We ran RPBE at r2SCAN's lattice on the F-Si pair (FO–SiHf) in HfO2 (space group Pca21, #29) (charge +1, at a 3-fold site of O, C1 symmetry, local vibrational mode: the 2nd highest of 3, mainly a stretch of O-Si) (remark: its lab check passed, but had no case like this) and found that its mode frequency (harmonic) is 907 cm⁻¹.

We ran rev-vdW-DF2 on the band of the Ge-H stretch of GeH bonded to three Ge (5 modes per cell) at the reacting site before the step Ge-H* + SiMe3(NMe2) → Ge-SiMe3* + HNMe2 on Ge(111) with each topmost Ge atom capped by a single H (A_cell = 1.2 nm²) and found that its intensity-weighted mean harmonic frequency is 1958 cm⁻¹.

When the band of the antisymmetric Ge-H stretch of GeH3 bonded to Si (2 modes per cell) at the reacting site after the step Ge2H6(g) → GeH3* + GeH3* (at two top atoms that face each other across a trough (bare Si and bare Si)) on (110)-oriented silicon with hydrogen surface termination outside the reaction site (A_cell = 1.3 nm²) is calculated with r2SCAN+rVV10 (remark: the product may have lower forms), the intensity-weighted mean harmonic frequency is 2169 cm⁻¹, the ν_anh (Morse estimate) is 2092 cm⁻¹ and the harmonic freq. (deuterated, H → D) is 1547 cm⁻¹.

We ran PBEsol at r2SCAN's lattice on the C-Ca pair (CAl–CaAl) in alpha-Al2O3 (charge -3, C1 symmetry, local vibrational mode: the only one found about its light atoms) (remark: its lab check passed, but had no case like this) and found that its mode frequency (harmonic) is 1051 cm⁻¹.

We ran rev-vdW-DF2 on the band of the antisymmetric deformation of CH3 bonded to Al (4 modes per cell) at the reacting site after the step Hf-O-H* + AlMe3 → Hf-O-AlMe2* + CH4 (earlier: HfCl4 binds at O-H and loses Cl as HCl, then H2O replaces the grafted group's Cl with OH, releasing HCl (three times)) on α-cristobalite SiO2(101) slab bearing 4.9 single silanols (≡Si-OH) per square nanometer of surface (A_cell = 1.6 nm²) (remark: such values missed their lab check in r2SCAN+rVV10; the product may have lower forms) and found that its intensity-weighted mean harmonic frequency is 1404 cm⁻¹.

We ran HSE06 at r2SCAN's lattice on the Mn-Si pair (MnGa–SiGa) in GaN (charge 0, Cs symmetry, local vibrational mode: the 2nd highest of 8) (remark: may lie within the host's longitudinal optical band) and found that its mode frequency (harmonic) is 781 cm⁻¹.

We ran rev-vdW-DF2 on the band of the bend of OH bonded to Hf and two La (the 4th highest in wavenumber of 4 such; one mode per cell) at the reacting site after the step O-HfCl3* + H2O → O-HfCl2(OH)* + HCl (earlier: HfCl4 binds at O-H and loses Cl as HCl) on hydroxylated (0001) surface of hexagonal La2O3 with 10.0 OH groups per square nanometer (A_cell = 1.2 nm²) (remark: such values missed their lab check in r2SCAN+rVV10; one of several forms of this termination; the product may have lower forms; less sure, as it couples to atoms that were held) and found that its harmonic normal-mode frequency is 562 cm⁻¹.

We ran rev-vdW-DF2 on the band of the symmetric Si-C stretch of CH3 bonded to Si (mixed with the symmetric Si-O stretch of O bonded to two Si; the higher in wavenumber of 2 such; one mode per cell) at the reacting site after the step O-H* + SiMe3(NMe2) → O-SiMe3* + HNMe2 on Si0.5Ge0.5(100) with OH bonded to each dimer's Si and H bonded to its Ge, alternating from side to side along the dimer row (A_cell = 1.2 nm²) (remark: one random arrangement of the alloy; the product may have lower forms) and found that its harmonic normal-mode frequency is 639 cm⁻¹.

We ran RPBE at r2SCAN's lattice on the vacancy-H pair (V_Cd–H_i) in CdTe (charge -1, C3v symmetry, local vibrational mode: the 2nd highest of 2, a bend or wag of H across its bond to Te, 2-fold degenerate) and found that its harmonic vibrational frequency (64-site supercell, single k-point) is 355 cm⁻¹.

When the Mg-N pair (MgHf–NO) in HfZrO4 (space group Pc, #7) (polar orthorhombic phase, Hf and Zr in alternate (001) planes, charge +2, at a 3-fold site of O, C1 symmetry, local vibrational mode: the highest of 2) is calculated with r²SCAN (remark: its lab check passed, but had no case like this), the mode frequency (harmonic) is 1133 cm⁻¹ and the localised-mode wavenumber in the harmonic approximation for ¹⁵N rather than ¹⁴N on the defect's N site is 1111 cm⁻¹.

We ran r2SCAN+rVV10 on a loss peak (mostly the symmetric C-H stretch of CH3 bonded to Ga) in the infrared difference spectrum (after less before, reacting groups only, field normal to the surface, 20 cm-1 line width) of the step AlMe2* → AlMe* + Me* (earlier: AlMe3 monomer dissociates at its bond to Me) on bare amorphous-InGaZnO4 surface (A_cell = 1.2 nm²) (remark: such values missed their lab check in r2SCAN+rVV10; one small patch, and a learned potential made the glass; the product may have lower forms) and found that its harmonic normal-mode frequency is 3028 cm⁻¹.

We ran HSE06 at r2SCAN's lattice on the Si-H pair (Si_Y–H_i) in cubic Y2O3 (charge +2, C1 symmetry, local vibrational mode: the 3rd highest of 7, a bend or wag of H across its bond to O) and found that its mode frequency (harmonic) is 939 cm⁻¹.